Calculated properties

Crystal & Theory & Remark & Harmonic free energy of adsorption at 10 Pa (200 °C) [eV] & Harmonic free energy of adsorption at 10 Pa (300 °C) [eV] & Harmonic free energy of adsorption at 10 Pa (400 °C) [eV] \\
\hline
atomic I adsorbed on Si-terminated MnP-type RhSi(011) (axes b < a < c) & optB88-vdW//rev-vdW-DF2 & the same calculation in rev-vdW-DF2 missed its lab check on binding energies & -1.56 & -1.35 & -1.15 \\
SiH$_3$Cl on the (111) surface of molybdenum & optB88-vdW//rev-vdW-DF2 & the same calculation in rev-vdW-DF2 missed its lab check on binding energies; some starts fell apart, so it may be short-lived & -0.72 & -0.48 & -0.24 \\